Computed values

HSE06 on r2SCAN geometries gives an In atom (bonded to 5 O; 2.99 Å from the defect) at interstitial H (charge -1; as H on metal; nearest metals Zn at 1.7 Å, Zn at 1.8 Å, Zn at 2.9 Å, In at 3.0 Å and Ga at 3.6 Å) in low-density amorphous InGaZnO<sub>4</sub> (5.24 g/cm³) (remark: such values missed their lab check, which had only other elements; a learned potential made the glass; usually not the lowest form at this charge; includes a lasting rearrangement of the glass) a nuclear quadrupole interaction constant C_Q(¹¹⁵In) of -422 MHz.